formula, space group, case, method, remark, result
the reaction N2O* → N2* + O* on Rh(111) precovered with 2.5 Me-amd per nm², -, "1.57 nm² cell, Me-amd: N,N'-dimethylacetamidinate", r²SCAN+rVV10//rev-vdW-DF2, the same calculation in rev-vdW-DF2 missed its lab check on clean surfaces' barriers; the slab's lower magnetic state isn't used, "Ea from the adsorbed reactant 0.03 eV; Ea of the reverse step, with the products adsorbed apart as the reference 2.53 eV; transition-state energy relative to the gas-phase reactant -1.05 eV"
AlP (F-43m) with Se on 1.56% of the P sites (3.8×10²⁰ cm⁻³), -, "periodic array of neutral dopants, at the undoped r2SCAN lattice, no spin-orbit coupling", HSE06 on r²SCAN geometries, not checked against measurements, Fermi energy above the conduction band edge for jellium doping of the pure host to the same electron density 0.245 eV
Ti, #194, "suspended (10-11)-oriented film, 0.45 nm in thickness,, 4 atomic layers, both faces Ti-terminated and cut 0.37 Å above the next layer", DFT-r2SCAN, "magnetic here, unlike the bulk, perhaps spuriously", maximum atomic magnetic moment 0.94 Bohr magnetons; minimum atomic magnetic moment m_min (negative when opposite to the largest moment) -0.93 Bohr magnetons; sum of local magnetic moments per 4-atom cell 0.01 Bohr magnetons
zinc-blende ZnS, F-43m, interstitial Co, r²SCAN with HSE06 band edges, a lower state may be missing; less sure for a partly filled d or f shell; a charge may not be stable; the host's gap may be too narrow, (0/-1) thermodynamic transition level above the valence band edge 3.36 eV; (0/-1) thermodynamic transition level below the conduction band edge 0.02 eV
the Σ7 (0001) twist grain boundary in hcp Hf, -, -, r²SCAN + Landauer transport, this method missed its lab check; may include another fault beside the boundary, specific resistance (resistance × area) 2.40 fΩ m²; mean electron reflection probability 58.1 %; Landauer G/A 0.2416 ×10¹⁵ S/m²
amorphous Ga-Zn oxide (Ga:Zn = 1:2), -, "Zn atom (bonded to 4 O; to 5 O without the defect; 3.64 Å from the defect) at interstitial H (charge +1; as a hydroxyl; nearest metals Zn at 2.2 Å, Ga at 2.5 Å, Zn at 2.5 Å, Zn at 2.9 Å and Ga at 3.0 Å)", DFT-r2SCAN, "not checked against measurements; a learned potential made the glass; without the cell's charged background, about 0.2 eV higher per unit of positive charge; with the core hole its sign may differ", initial-state Zn 1s core-level shift (CLS) from the mean Zn binding energy in the defect-free film 0.56 eV; change in the atom's initial-state Zn 1s binding energy on introducing the defect 0.53 eV
homogeneous gas reaction in which SiH3N(CH3)2 and TiCl4 swap ligands to yield SiH2ClN(CH3)2 and TiHCl3, -, -, transition-state theory with Eckart tunneling on PW6B95-D3(BJ)//ωB97X-D3(BJ), not checked against measurements, log10 k_HPL at 100 °C (k in cm³/molecule/s) -21.6; log10 k_HPL at 200 °C (k in cm³/molecule/s) -20.4; log10 k_HPL at 300 °C (k in cm³/molecule/s) -19.6; log10 k_HPL at 400 °C (k in cm³/molecule/s) -19.0
amorphous phase of In-Ga-Zn-O with 2:1:3 cation stoichiometry, -, "O atom (of a hydroxyl; neighbours Zn at 2.06 Å (which has 4 O), In at 2.08 Å (5 O), Zn at 2.14 Å (5 O); H at 1.037 Å; 1.04 Å from the defect) at interstitial H (charge +1; as a hydroxyl; nearest metals In at 2.4 Å, Zn at 2.4 Å, Zn at 2.5 Å, Zn at 2.6 Å and Zn at 2.7 Å)", LAK with a full core hole on r²SCAN geometries, such values missed their lab check; a learned potential made the glass, O K-edge XAS onset shift vs. the same atom in the defect-free structure 1.22 eV; O K-edge absorption centroid shift relative to the same atom without the defect 1.27 eV
hydroxylated α-quartz SiO2(0001) with 9.7 geminal Si–OH per nm², -, "gain peak (mostly the bend of OH bonded to Hf and Si) in the infrared difference spectrum (after less before, reacting groups only, field normal to the surface, 20 cm-1 line width) of the step O-H* + HfCl4 → O-HfCl3* + HCl, 1.4 nm² cell", r²SCAN+rVV10, not checked against measurements; the product may have lower forms, ΔIIR gained per cell (equal-height single line) 53 km/mol
1−/2− redox pair of [Ru(C10H12N2O8)(H2O)] in aqueous solution, -, "ligand, in any protonation state: ethylenediaminetetraacetate", ωB97M-V/C-PCM//B3LYP-D4 with no outer waters and a literature proton hydration energy, the same calculation in ωB97M-V/SMD missed its lab check, standard reduction potential on the SHE scale -0.19 V
"adsorbed ScI3 on Al3Sc(111) (mixed Al/Sc termination, H precoverage 10.3 nm⁻²)", -, 1.16 nm² cell, optB88-vdW//rev-vdW-DF2, the same calculation in rev-vdW-DF2 missed its lab check on clean surfaces, binding energy to the surface (negative if bound) -2.97 eV; shift in adsorption energy vs. the clean surface (positive if weaker) 0.68 eV
rutile GeO2 (P42/mnm) with W at 4.17% of the Ge positions and a dopant density of 1.5 × 10²¹ /cm³, -, "periodic array of neutral dopants, at the undoped r2SCAN lattice, site symmetry mmm, no spin-orbit coupling", DFT-r2SCAN, "not checked against measurements; another form is close in energy, and other methods may prefer it; the band is ill-defined, so it's taken as rigid; dopant states pin the Fermi level, so the carrier count is an estimate", EF − EC 0.201 eV